DFT results

Within PBEsol, the Bi-C pair (Bi_Ge–C_Ge) in germanium (at the experimental lattice parameters, charge state +1, C_3v symmetry) is found to have an average distance between the defect C and its 3 neighbouring Ge atoms in a supercell of 64 lattice sites sampled at a single k-point of 2.069 Å.